Calculated properties

## amorphous SiO2 surface bearing 4.1 OH groups per nm², tetrakis(dimethylamido)hafnium adsorbed on a full inhibitor layer of 1,3-dimethylimidazol-2-ylidene (bound by IMe + H* → C5H9N2*; 0.7 per nm²), 1.45 nm² supercell
rev-vdW-DF2//r2SCAN+rVV10 results
remark: not checked against measurements; includes a rearrangement of the surface; one patch of a glass that a learned potential made; the slab has a lower form
non-dissociative adsorption energy (negative if bound): -1.14 eV

## amorphous Si3N4 with surface densities of 4.3 NH2 and 4.3 NH per nm², H2O adsorbed on a full inhibitor layer of CF3COOH (bound by CF3COOH + NH2* → C2O2F3* + NH3; 3.4 per nm²), 1.16 nm² supercell
ωB97M-V//r2SCAN+rVV10 results
remark: r2SCAN+rVV10 missed its lab check on layers' densities and losses; one patch of a glass that a learned potential made; the slab has a lower form
non-dissociative adsorption energy (negative if bound): -0.59 eV

## bare (0001) face of ruthenium, HfCl4 adsorbed on a full inhibitor layer of CF3COOH (bound by CF3COOH → C2O2F3* + ½ H2; 6.3 per nm²), less one molecule per cell,, 1.57 nm² supercell
rev-vdW-DF2//r2SCAN+rVV10 results
remark: not checked against measurements
non-dissociative adsorption energy (negative if bound): -0.26 eV

## bare (110) face of tungsten, dicarbonyl(methylcyclopentadienyl)(nitrosyl)molybdenum adsorbed, 1.13 nm² supercell
rev-vdW-DF2//r2SCAN+rVV10 results
remark: this method missed its lab check on desorption; the adsorbed molecule has a nearly broken bond
non-dissociative adsorption energy (negative if bound): -6.22 eV